Simulation summary

formula, case, functional, remark, result
the reaction Cu(CF2C(O)CHC(CF3)O)(cod)* → Cu(cod)* + CF2C(O)CHC(CF3)O* on Al/Cu-terminated η2-CuAl(001) (axes b < c < a), "cod: 1,5-cyclooctadiene", optB88-vdW//rev-vdW-DF2, the same calculation in rev-vdW-DF2 missed its lab check, activation energy (Ea) relative to the adsorbed reactant state 0.38 eV
CH3 loss from Si(CH3)2(OC(CF3)(CHC(CF3)(O)))* to give Si(CH3)(OC(CF3)(CHC(CF3)(O)))* and CH3* on Cu(111), -, r²SCAN+rVV10//rev-vdW-DF2, the same calculation in rev-vdW-DF2 missed its lab check, activation energy (Ea) relative to the adsorbed reactant state 1.01 eV
the reaction SiCl4* → SiCl3* + Cl* on Si-terminated NbSi2(10-12) precovered with 13.7 Si per nm², 1.53 nm² cell, RPBE//rev-vdW-DF2, "the layer has a lower arrangement that the search missed; the reactant is unbound in this method, so this means little", activation energy (Ea) relative to the adsorbed reactant state 0.57 eV
reaction HCOOH* → HCO* + OH* on Rh(111) precovered with 1.3 (Cp) per nm², 1.57 nm² cell, r²SCAN+rVV10//rev-vdW-DF2, the same calculation in rev-vdW-DF2 missed its lab check on clean surfaces' barriers; the slab's lower magnetic state isn't used, activation energy (Ea) relative to the adsorbed reactant state 0.20 eV; reverse Ea relative to isolated adsorbed products 0.54 eV
"CO loss from adsorbed Ir(hfac)(CO)2, Ir(hfac)(CO)2* → Ir(hfac)(CO)* + CO*, on Ir(211) at an Al precoverage of 4.4 nm⁻²", "1.82 nm² cell, hfac: hexafluoroacetylacetonate", optB88-vdW//rev-vdW-DF2, the same calculation in rev-vdW-DF2 missed its lab check on clean surfaces' barriers; it may split as it lands, activation energy (Ea) relative to the adsorbed reactant state 0.33 eV
dmap (1-dimethylamino-2-propoxide) elimination step Al(dmap)I2* → AlI2* + dmap* on Al-terminated NiAl(100), dmap: 1-dimethylamino-2-propoxide, RPBE//rev-vdW-DF2, "close to its periodic image, so may depend on the cell's size", activation energy (Ea) relative to the adsorbed reactant state 0.58 eV; ETS − E(gas-phase reactant) -0.62 eV
"AlHBr* → AlH* + Br* on D0₂₃-ZrAl3(110), Al-terminated", -, optB88-vdW//rev-vdW-DF2, the same calculation in rev-vdW-DF2 missed its lab check, activation energy (Ea) relative to the adsorbed reactant state 0.16 eV
reaction Mo(CH2CHCH2)Cp(CO)2* → Mo(cyclo[CCHCHCHCH])(CH2CHCH2)(CO)2* + H* on Mo(321) precovered with 10.8 H per nm², 1.67 nm² cell, rev-vdW-DF2, "this method missed its lab check on clean surfaces' barriers; an adsorbate's ring lies on the surface, and has nearly left its metal; the barrier may be too high, as the path starts above the reactants' lowest state; the barrier may be too low, as DFT didn't follow the whole path", activation energy (Ea) relative to the adsorbed reactant state 0.94 eV
dissociation of adsorbed SiBr3CH3 into SiBr2CH3* and Br* on Si-terminated Mo5Si3(110), -, rev-vdW-DF2, "this method missed its lab check; an adsorbed state has a lower form, perhaps behind a barrier; DFT didn't follow the whole path", activation energy (Ea) relative to the adsorbed reactant state 0.36 eV
formation of H* and I* from HI* on Si-terminated tetragonal WSi2(112) precovered with 4.8 × 10¹⁴ Cl atoms/cm², 1.24 nm² cell, optB88-vdW//rev-vdW-DF2, the same calculation in rev-vdW-DF2 missed its lab check on clean surfaces' barriers, "activation energy (Ea) relative to the adsorbed reactant state 0.40 eV; ΔEa,app (covered − clean), with gas-phase reference states 0.50 eV"
reaction [CH3][N]1[SiH]2[N]([CH3])[C]12[CH3]* → [CH3][N]1[Si]2[N]([CH3])[C]12[CH3]* + H* on Co(0001), -, RPBE//rev-vdW-DF2, it probably has a faster way to split, activation energy (Ea) relative to the adsorbed reactant state 0.01 eV; ETS − E(gas-phase reactant) -2.27 eV
H2* → 2 H* on Al-terminated Al3Ta(110) at 6.5 I nm⁻² precoverage, 1.4 nm² cell, RPBE//rev-vdW-DF2, "the layer has a lower arrangement that the search missed; the layer rearranges into a higher form than its reference, and a lower one may exist; the saddle is mainly another motion than the bond's breaking", activation energy (Ea) relative to the adsorbed reactant state 0.97 eV; ETS − E(gas-phase reactant) 0.98 eV
Ni(CH2CHCH2)2* → Ni(CH2CHCH2)(CH2CHCH)* + H* on Ni-precovered Ni/Si-terminated NiSi(111) (7.8 Ni/nm²), 1.16 nm² cell, RPBE//rev-vdW-DF2, "an adsorbed state may be short-lived; the barrier may be far too high, as the path may not begin at the reactant's lowest pose; a lower path, on which other bonds change too, may exist", activation energy (Ea) relative to the adsorbed reactant state 1.31 eV
reaction Ru(acac)2(CO)2* → Ru(acac)(CO)2* + acac* on Al-terminated RuAl(100) precovered with 1.9 CH3CH(CH2)CH3 per nm², "1.61 nm² cell, acac: acetylacetonate", RPBE//rev-vdW-DF2, the top lies below the separated reactants or products, activation energy (Ea) relative to the adsorbed reactant state -0.07 eV
reaction Al(N(CH3)2)(iPr-amd)* → Al(N(CH3)2)* + iPr-amd* on Al-terminated Ni2Al3(10-11), "iPr-amd: N,N'-diisopropylacetamidinate", rev-vdW-DF2, this method missed its lab check; a much lower path may exist; DFT didn't follow the whole path, activation energy (Ea) relative to the adsorbed reactant state 1.40 eV
Si2H6* → SiH3SiH2* + H* on Si-terminated NiSi2(111) with 15.6 Si/nm² preadsorbed, 1.15 nm² cell, RPBE//rev-vdW-DF2, "the reactant is unbound in this method, so this means little", activation energy (Ea) relative to the adsorbed reactant state 0.83 eV